First-principles data

- ZrTa<sub>2</sub>SiC<sub>4</sub>(11-20) surface (No. 156), 6.7 Å slab: HISS+SOC (remark: doubtful: this k-mesh is coarse for a metal) ionization energy 4.20 eV
- MgPb<sub>4</sub>Se<sub>5</sub>(110) surface (No. 12), 12.0 Å slab: HSE06 ionization energy 5.04 eV
- BaMgAsF, (100)-oriented film, ~11 Å thick, indexed on the ordered crystal's axes, outermost As replaced by Bi: HISS ionization energy 3.54 eV
- YNbIr<sub>2</sub>Sb<sub>2</sub>(100) surface (No. 31), 8.9 Å slab: rVV10 ionization energy 4.23 eV
- MgCd<sub>5</sub>Te<sub>6</sub>(010) surface (No. 8), 6.9 Å slab: PBEsol ionization energy 5.41 eV
- lithium hexafluoroantimonate (LiSbF<sub>6</sub>) (No. 148), (10-10) facet, 4.5 Å slab: r2SCAN+D3(BJ)-ATM+SOC ionization energy 7.69 eV
- NbSe2I2, sheet: PBEsol ionization energy 5.13 eV
- Cs5AuBr4 (I4/mmm), (100) surface, 10.2 Å film: AM05 ionization energy 4.08 eV
- lithium chloride (LiCl) (No. 136), (001) facet, 11.8 Å slab: PBEsol ionization energy 7.39 eV
- HfPt<sub>2</sub>O<sub>6</sub>(11-20) surface (No. 162), 10.4 Å slab: HSE06 ionization energy 7.38 eV
- AlPSe<sub>3</sub> (No. 146), nanosheet, 2 layers thick: HSE06+D3(BJ) (remark: doubtful) ionization energy 4.47 eV
- Na2MgSnSe4 (I-4), (100) surface, 6.9 Å film: HSE06 ionization energy 6.35 eV
- MgGe2I6 (C2/m), sheet, 1 layer: HSE06 ionization energy 6.24 eV
- Sn<sub>2</sub>PtS<sub>6</sub> (No. 148), nanosheet, 1-layer slab: r2SCAN+rVV10 ionization energy 7.02 eV
- LiBC (P63/mmc), (11-20) surface, 6.9 Å film: PBEsol ionization energy 4.55 eV
- CsTlF<sub>2</sub>(001) surface (No. 12), 5.4 Å slab: HSE06 ionization energy 6.20 eV
- Na2TlPO4 (I-42m), (100) surface, 14.1 Å film: PBEsol ionization energy 5.71 eV
- YSc<sub>2</sub>N<sub>3</sub>(001) surface (No. 129), 13.8 Å slab: r²SCAN ionization energy 2.78 eV
- double perovskite MgLa<sub>2</sub>ZrO<sub>6</sub>(010) surface, 11.5 Å slab: WC ionization energy 5.40 eV
- ordered Ge<sub>0.5</sub>Si<sub>0.5</sub>O<sub>2</sub>(001) surface (No. 113), 5.6 Å slab: PBEsol ionization energy 8.02 eV
- SrScCuSeTe2 (Cmcm), (110) surface, 7.9 Å film: HSE06 ionization energy 5.24 eV
- BaNiO2 (Cmcm), (100) surface plane, d_slab = 14.1 Å: r²SCAN ionization energy 3.06 eV
- W<sub>3</sub>MoS<sub>7</sub>Se (No. 6), nanosheet, 2 layers thick: LDA (remark: doubtful) ionization energy 5.28 eV
- SnTeS<sub>4</sub> (No. 10), nanosheet, 2 layers thick: r2SCAN+D3(BJ)-ATM ionization energy 6.13 eV
- In<sub>2</sub>Sb<sub>4</sub>Se<sub>4</sub>Te<sub>5</sub> (No. 8), nanosheet, 2 layers thick: MGGAC (remark: doubtful) ionization energy 5.59 eV
- CsMgInAs<sub>2</sub>(010) surface (No. 12), 8.8 Å slab: vdW-DF-cx ionization energy 3.74 eV
- α-TeVO<sub>4</sub>(001) surface, 18.1 Å slab: r²SCAN ionization energy 5.22 eV
- zinc oxide (ZnO) (No. 62), (100) facet, 14.2 Å slab: LDA ionization energy 6.14 eV [experimental value: ZnO (P63mc): ionisation energy = 7.47 eV]
- LiBa<sub>2</sub>CuP<sub>2</sub>(11-20) surface (No. 187), 4.3 Å slab: WC ionization energy 1.77 eV
- Lu<sub>2</sub>ZrO<sub>5</sub>, (001)-oriented film, ~11 Å thick, indexed on the ordered crystal's axes, outermost Lu replaced by Y: vdW-DF2 ionization energy 4.67 eV
- RbLiPdF<sub>6</sub>(11-20) surface (No. 149), 7.9 Å slab: r2SCAN+D3(BJ)-ATM ionization energy 7.70 eV
- Ca2AuO2Br (R-3m), (11-20) surface, 9.4 Å film: HSE06 ionization energy 5.10 eV